Simulation summary

Within r2SCAN+rVV10, isolated Pd atom on a suspended pristine GaS monolayer (remark: this method missed its lab check) is found to have a binding energy (at its deepest site, against the free atom, positive if bound) of 3.37 eV, an energy relative to the free atom (at the transition state for passing through) of -1.84 eV, an energy relative to bulk Pd (at its deepest site) of 1.07 eV and an energy relative to bulk Pd (at the transition state for passing through) of 2.60 eV.

Within PBE0-D3(BJ)//ωB97X-D3(BJ), the SiOBr + Br⁻ channel of DEA to gaseous SiOBr₂ (remark: not checked against measurements) is found to have a thermochemical threshold energy at 0 K of 0.25 eV.

Within harmonic transition-state theory on rev-vdW-DF2, the reaction AlH2(acac)* → AlH(acac)* + H* on Al/Ir-terminated IrAl(110) (acac: acetylacetonate) (remark: this method missed its lab check on barriers) is found to have a log10 of the reaction probability per collision from the gas (300 °C) of 0.0.

Within r2SCAN, heavily germanium-doped GaN (P63mc, 2.78% of the gallium replaced, 1.2×10²¹ dopant atoms/cm³) (periodically repeated neutral dopants, lattice constants fixed at the undoped r2SCAN values, no SOC) (remark: not checked against measurements) is found to have a Fermi level above the conduction band edge (undoped host with as many electrons in jellium) of 1.343 eV.

Within r2SCAN+rVV10//rev-vdW-DF2, the bond-breaking step MoCl₅* → MoCl₄* + Cl* on hydrogen-precovered molybdenum (110), 10.7 H nm⁻² (cell cross-section 1.12 nm^2) (remark: the same calculation in rev-vdW-DF2 missed its lab check on clean surfaces' barriers; the saddle has no imaginary mode on a rigid slab; the layer rearranges into a higher form than its reference, and a lower one may exist) is found to have an energy of the transition state relative to the gas-phase reactant of -5.17 eV.

the gas-phase dissociative ionization e⁻ + InMe(NiPr2) → In(NiPr2)⁺ + CH3 + 2 e⁻ was studied in PBE0-D3(BJ)//ωB97X-D3(BJ) (remark: not checked against measurements), where its thermochemical threshold energy at 0 K equals 7.25 eV.

the formation of [In(C₅HF₆O₂)(H₂O)₄]²⁺ and 2 H₂O from [In(H₂O)₆]³⁺ and C₅HF₆O₂⁻ in aqueous solution (ligand, in any protonation state: hexafluoroacetylacetonate) was studied in r2SCAN-D4/SMD//B3LYP-D4 with 12 explicit outer waters (remark: the same calculation in ωB97M-V/SMD missed its lab check; the method's mean absolute error on like measurements is 1.9 log units), where its log10 of the binding constant at 25 °C equals 4.9.

Within r2SCAN-D4//PBE0-D3(BJ), the gas-phase reaction BH2(NEtMe) → BH3 + MeN=CHMe (remark: not checked against measurements; the saddle lies below the separated products) is found to have an activation enthalpy at 298 K (one step) of 195.6 kJ/mol.

the bond-breaking step COOH* → CO₂* + H* on oxygen-precovered ruthenium (0001), 11.8 O nm⁻² (cell cross-section 1.02 nm^2) was studied in RPBE//rev-vdW-DF2 (remark: it binds differently on the clean surface), where its energy of the transition state less that on the clean surface, both relative to the gas equals 1.34 eV.

Within HSE06-D3(BJ)//r2SCAN+rVV10, the reaction O-H* + Hf(NMe2)4 → O-Hf(NMe2)3* + HNMe2 (Hf(NMe2)4 = tetrakis(dimethylamido)hafnium) at a full inhibitor layer of acetic acid (bound by AcOH + OH* → C2H3O2* + H2O; 4.1 per nm²), less one molecule per cell, on a-MoO₃ with 4.1 OH/nm² (Mo native oxide model) (simulation cell cross-section 1.46 nm²) (remark: not checked against measurements; a structure isn't fully relaxed; from a constrained structure, not a true saddle; its electronic state is in doubt; one patch of a glass that a learned potential made; the reference layer relaxed to a lower form; the true top may be higher) is found to have a transition-state energy (relative to the separated reactants) of -1.70 eV and an activation barrier (from the adsorbed state) of 0.16 eV.

Within HSE06-D3(BJ)//r2SCAN+rVV10 with a CCSD(T) cluster correction, the reaction AsH2* + H* → AsH* + H2(g) (elimination from an adsorbed fragment; the group's H leaves with the other site's H, and its As atom bonds to that site) at the two atoms of one dimer (Si-AsH2 and Si-H) on otherwise H-covered Si(001)-2×1 (2.36 nm² cell) (remark: not checked against measurements) is found to have a reaction energy (to the separated products) of 1.02 eV, a reaction energy (to the adsorbed products, before desorption) of 0.94 eV and a desorption energy of the gaseous product of 0.08 eV.

Within LAK on r2SCAN geometries, an O atom (bonded to 2 In and 1 Ga; to 2 In and 2 Ga without the defect; 2.31 Å from the defect) at an O vacancy holding two H (charge +2; as one H on metal and a hydroxyl; the missing O was bonded to 1 In and 2 Ga; nearest metals Ga at 1.8 Å, In at 2.1 Å, Ga at 2.2 Å, In at 3.3 Å and Ga at 3.6 Å) in amorphous ternary oxide containing indium and gallium in a mole ratio of 1 to 2 (remark: such values missed their lab check; a learned potential made the glass; the structure isn't a minimum in HSE06) is found to have a quadrupole coupling C_Q of ¹⁷O of 4.82 MHz.